Calculated properties

crystal & system & method & result \\
\hline
Rh in place of one Mo atom 4.4 Å below the Mo(110) surface & - & rev-vdW-DF2 & height of Rh above the clean surface's top atoms -4.38 Å; displacement of Rh from the lattice site 0.01 Å; distance from Rh to the nearest Mo 2.76 Å; Bader charge of Rh -0.86 e; largest displacement of a host atom 0.06 Å \\
Rh in place of one Ni atom 4.2 Å below the Al/Ni-terminated NiAl(110) surface & - & rev-vdW-DF2 & height of Rh above the clean surface's top atoms -4.14 Å; displacement of Rh from the lattice site 0.01 Å; distance from Rh to the nearest Al 2.53 Å; distance from Rh to the nearest Ni 2.86 Å; Bader charge of Rh -2.50 e; largest displacement of a host atom 0.07 Å \\
Rh_Al in IrAl(110) (Al/Ir-terminated, site depth 4.4 Å) & - & rev-vdW-DF2 & height of Rh above the clean surface's top atoms -4.38 Å; displacement of Rh from the lattice site 0.02 Å; distance from Rh to the nearest Ir 2.61 Å; distance from Rh to the nearest Al 2.96 Å; Bader charge of Rh -0.10 e; largest displacement of a host atom 0.08 Å \\
Rh_Ni in NiSi(111) (Ni/Si-terminated, site depth 0.5 Å) & indexed with b < a < c & rev-vdW-DF2 & height of Rh above the clean surface's top atoms -0.40 Å; displacement of Rh from the lattice site 0.13 Å; distance from Rh to the nearest Si 2.33 Å; distance from Rh to the nearest Ni 2.69 Å; Bader charge of Rh -0.95 e; largest displacement of a host atom 0.15 Å \\